hybrid DFT (HSE06) predicts that Hf_{Al}–Zr_{Al} in AlN (charge +1, spin 1/2, about C1 symmetry, nucleus: Al with 4 N at 1.86 to 1.90 Å, 3.15 Å from the atom with the most spin) (remark: the isotropic part lacks core polarization) has an isotropic ²⁷Al hyperfine coupling a of 12.7 MHz and an axial ²⁷Al hyperfine coupling b (A∥ = a + 2b) of 0.78 MHz.